Simulation summary

Crystal  Space group  Case  Functional  Remark  Result
GaAs  F-43m  antiphase boundary on (110), after sliding sideways from the ideal structure, under 2% compressive biaxial strain in the plane, repeated every 30 Å  TASK on r²SCAN geometries  not checked against measurements  theoretical band gap narrowing 0.505 eV; valence band edge relative to the perfect crystal's 0.195 eV; conduction band edge relative to the perfect crystal's -0.309 eV
cubic cadmium telluride (CdTe)  F4̄3m, #216  intrinsic stacking fault (ISF) on (111), under 3% tensile strain along the plane's normal, counting the work against that constant stress, repeated every 43 Å  TASK on r²SCAN geometries  not checked against measurements; a shift away from the gap comes only from the repetition  theoretical band gap narrowing -0.005 eV; valence band edge relative to the perfect crystal's 0.002 eV; conduction band edge relative to the perfect crystal's 0.007 eV
cubic BN  F4̄3m, #216  extrinsic-type stacking fault on the (111) plane, repeated every 52 Å  TASK on r²SCAN geometries  not checked against measurements; a shift away from the gap comes only from the repetition  theoretical band gap narrowing -0.001 eV; valence band edge relative to the perfect crystal's 0.034 eV; conduction band edge relative to the perfect crystal's 0.034 eV
cubic gallium antimonide (GaSb)  F4̄3m, #216  CTB on (111), a rotation twin, under 2% compressive biaxial strain in the plane, repeated every 36 Å  r²SCAN  not checked against measurements; a shift away from the gap comes only from the repetition  theoretical band gap narrowing 0.003 eV; valence band edge relative to the perfect crystal's 0.013 eV; conduction band edge relative to the perfect crystal's 0.010 eV
hexagonal SiC  P6₃mc, #186  (0001) double Shockley stacking fault (6,2), 4H polytype, Zhdanov numbers counted towards the Si face, under 2% compressive biaxial strain in the plane, repeated every 51 Å  r²SCAN  not checked against measurements  theoretical band gap narrowing 0.612 eV; valence band edge relative to the perfect crystal's 0.031 eV; conduction band edge relative to the perfect crystal's -0.581 eV
cubic lead sulfide (PbS)  Fm3̄m, #225  coherent twin on (111) whose composition plane is an anion layer, repeated every 31 Å  r²SCAN  not checked against measurements  theoretical band gap narrowing 0.056 eV; valence band edge relative to the perfect crystal's 0.030 eV; conduction band edge relative to the perfect crystal's -0.027 eV
hexagonal gallium nitride (GaN)  P6₃mc, #186  intrinsic I_2 fault on the (0001) plane, under 3% compressive strain along the plane's normal, counting the work against that constant stress, repeated every 50 Å  TASK on r²SCAN geometries  not checked against measurements  theoretical band gap narrowing 0.095 eV; valence band edge relative to the perfect crystal's 0.023 eV; conduction band edge relative to the perfect crystal's -0.072 eV
hexagonal Ge  P6₃/mmc, #194  prismatic SF lying in the (112̄0) plane, with a shift of 1/2[1-101], repeated every 30 Å  HSE06 on r²SCAN geometries  not checked against measurements; the cell has little or no gap  theoretical band gap narrowing 0.028 eV; valence band edge relative to the perfect crystal's 0.024 eV; conduction band edge relative to the perfect crystal's -0.005 eV; theoretical band gap without the fault 0.384 eV
AlN  P63mc  inclusion of four cubically stacked layers on (0001), both faces together, repeated every 55 Å  TASK on r²SCAN geometries  not checked against measurements  theoretical band gap narrowing 1.342 eV; valence band edge relative to the perfect crystal's 0.226 eV; conduction band edge relative to the perfect crystal's -1.116 eV
hexagonal cadmium selenide (CdSe)  P6₃mc, #186  T2-type planar fault (I3) lying on (0001), repeated every 57 Å  TASK on r²SCAN geometries  not checked against measurements  theoretical band gap narrowing 0.019 eV; valence band edge relative to the perfect crystal's 0.005 eV; conduction band edge relative to the perfect crystal's -0.014 eV
InN  P63mc  extrinsic stacking fault on (0001), repeated every 54 Å  HSE06 on r²SCAN geometries  -  theoretical band gap narrowing 0.126 eV; valence band edge relative to the perfect crystal's 0.078 eV; conduction band edge relative to the perfect crystal's -0.048 eV; theoretical band gap without the fault 0.679 eV
hexagonal indium arsenide (InAs)  P6₃mc, #186  intrinsic I_1 fault on the (0001) plane, repeated every 53 Å  TASK on r²SCAN geometries  not checked against measurements; a shift away from the gap comes only from the repetition  theoretical band gap narrowing 0.004 eV; valence band edge relative to the perfect crystal's -0.002 eV; conduction band edge relative to the perfect crystal's -0.006 eV
cubic indium phosphide (InP)  F4̄3m, #216  shifted (110) antiphase boundary, after sliding sideways from the ideal structure, repeated every 30 Å  TASK on r²SCAN geometries  not checked against measurements; a shift away from the gap comes only from the repetition  theoretical band gap narrowing 0.126 eV; valence band edge relative to the perfect crystal's 0.161 eV; conduction band edge relative to the perfect crystal's 0.035 eV
cubic zinc sulfide (ZnS)  F4̄3m, #216  hexagonal stacking inclusion, four layers thick, on (111), both faces together, repeated every 50 Å  HSE06 on r²SCAN geometries  not checked against measurements; a shift away from the gap comes only from the repetition  theoretical band gap narrowing -0.006 eV; valence band edge relative to the perfect crystal's 0.011 eV; conduction band edge relative to the perfect crystal's 0.017 eV
hexagonal gallium phosphide (GaP)  P6₃mc, #186  extrinsic-type stacking fault on the (0001) plane, repeated every 54 Å  HSE06 on r²SCAN geometries  a shift away from the gap comes only from the repetition  theoretical band gap narrowing -0.008 eV; valence band edge relative to the perfect crystal's -0.010 eV; conduction band edge relative to the perfect crystal's -0.002 eV
cubic BAs  F4̄3m, #216  shifted (110) antiphase boundary, repeated every 31 Å  HSE06 on r²SCAN geometries  not checked against measurements  theoretical band gap narrowing 0.147 eV; valence band edge relative to the perfect crystal's 0.105 eV; conduction band edge relative to the perfect crystal's -0.042 eV; theoretical band gap without the fault 1.827 eV
CdS  P63mc  I3 (T2) stacking fault on (0001), repeated every 54 Å  HSE06 on r²SCAN geometries  -  theoretical band gap narrowing 0.021 eV; valence band edge relative to the perfect crystal's 0.007 eV; conduction band edge relative to the perfect crystal's -0.014 eV; theoretical band gap without the fault 2.194 eV
AlAs  F-43m  intrinsic stacking fault on (111), under 2% tensile biaxial strain in the plane, repeated every 46 Å  r²SCAN  not checked against measurements; a shift away from the gap comes only from the repetition  theoretical band gap narrowing -0.028 eV; valence band edge relative to the perfect crystal's -0.002 eV; conduction band edge relative to the perfect crystal's 0.026 eV
BeO  P63mc  I1 stacking fault on (0001), repeated every 50 Å  HSE06 on r²SCAN geometries  -  theoretical band gap narrowing 0.019 eV; valence band edge relative to the perfect crystal's 0.005 eV; conduction band edge relative to the perfect crystal's -0.014 eV; theoretical band gap without the fault 9.564 eV
cubic aluminum phosphide (AlP)  F4̄3m, #216  hexagonal stacking inclusion, four layers thick, on (111), both faces together, repeated every 51 Å  HSE06 on r²SCAN geometries  not checked against measurements; a shift away from the gap comes only from the repetition  theoretical band gap narrowing 0.018 eV; valence band edge relative to the perfect crystal's 0.061 eV; conduction band edge relative to the perfect crystal's 0.043 eV
cubic zinc selenide (ZnSe)  F4̄3m, #216  extrinsic-type stacking fault on the (111) plane, repeated every 52 Å  r²SCAN  not checked against measurements; a shift away from the gap comes only from the repetition  theoretical band gap narrowing -0.004 eV; valence band edge relative to the perfect crystal's 0.005 eV; conduction band edge relative to the perfect crystal's 0.009 eV
hexagonal zinc oxide (ZnO)  P6₃mc, #186  intrinsic I_2 fault on the (0001) plane, under 3% compressive strain along the plane's normal, counting the work against that constant stress, repeated every 51 Å  r²SCAN  not checked against measurements  theoretical band gap narrowing 0.087 eV; valence band edge relative to the perfect crystal's 0.052 eV; conduction band edge relative to the perfect crystal's -0.035 eV
cubic Si  Fd3̄m, #227  intrinsic stacking fault (ISF) on (111), under 2% tensile biaxial strain in the plane, repeated every 44 Å  r²SCAN  not checked against measurements; a shift away from the gap comes only from the repetition  theoretical band gap narrowing -0.011 eV; valence band edge relative to the perfect crystal's -0.011 eV; conduction band edge relative to the perfect crystal's -0.001 eV
cubic C  Fd3̄m, #227  CTB on (111), under 3% tensile strain along the plane's normal, counting the work against that constant stress, repeated every 36 Å  HSE06 on r²SCAN geometries  not checked against measurements; a shift away from the gap comes only from the repetition  theoretical band gap narrowing -0.061 eV; valence band edge relative to the perfect crystal's -0.005 eV; conduction band edge relative to the perfect crystal's 0.057 eV